Computed values

## MgZnSi2As4 [I-4], Na on Zn's site
r²SCAN, against HSE06's band edges results
energy of the defect's acceptor level (E_VBM = 0): 0.21 eV
depth ΔE of the deepest defect level from the closer of Ec and Ev: 0.21 eV

## Zn2Au6Pd [P42/mnm]
r²SCAN results
bulk modulus K: 150 GPa

## Ta8MnLa7O8N16 [P1]
HSE06 results
V/N: 13.2 Å³ per atom

## Nb3N2 [Immm]
r²SCAN results
net magnetization: 0.00 μ_B/atom

## ZrBiO4 [P-1], (01-1) slab
HSE06, as a correction to r²SCAN results
ionisation energy calculated with HSE06: 6.68 eV
EA (HSE06): 4.43 eV

## Al13Cr4Si4 [F-43m], (311) slab
r²SCAN results
surface energy σ: 1.55 J m⁻²

## Al3Pa [P63/mmc]
r²SCAN results
D_calc: 6.67 g/cc
E_compound − E_competing phases: -12 meV atom⁻¹
atomisation energy per atom: 4.57 eV atom⁻¹
DOS at the Fermi level: 0.94 per eV per atom

## MgSi [Cmcm], (010) surface
r²SCAN results
remark: on (010), next to Mg and Si
kinetic barrier to dissociative adsorption of H2 gas with the r2SCAN meta-GGA: 1.05 eV
ETS(H2 dissociation, r²SCAN): 1.05 eV
H2 dissociated-state energy with the fragments next to each other (r2SCAN meta-GGA): 0.56 eV

## Ta4TiS10 [P-1]
r²SCAN results
net magnetization: 0.00 μ_B/atom

## Na2PbB2O6 [R-3]
HSE06 results
theoretical bandgap: 3.18 eV

## 4H-SnS2, Bi-on-Sn substitution
the study of a defect (r²SCAN+rVV10, along one configuration coordinate) results
FWHM of the defect emission band at 300 K: 0.30 eV
Huang-Rhys factor of the defect: 8.9

## La2Ta2P4O24SSe [P1]
HSE06 results
net magnetization: 0.00 μ_B/atom

## CdY4S2 [Cmcm]
PBEsol results
area-weighted mean surface energy from the Wulff construction: 1.022 J m⁻²
surface area fraction of the dominant form on the equilibrium crystal shape: 51 %
equilibrium crystal shape (ECS) flatness: 1.04
elongation of the equilibrium crystal habit: 1.09
degree of sphericity of the equilibrium crystal habit: 0.90
5 nm particle formation energy: -1.156 eV atom⁻¹

## SrGeTeO6 [P312], (0001) slab
band alignment (HSE06, as a correction to r²SCAN) results
remark: about 2.9 eV more on a face of like energy
hole barrier height Φh from cubic-phase SiC (HSE06): -0.94 eV

## Al3ScC3 [P63/mmc]
r²SCAN results
net magnetization: 0.00 μ_B/atom

## GaSrAs [P3m1]
r²SCAN results
bulk modulus K: 46 GPa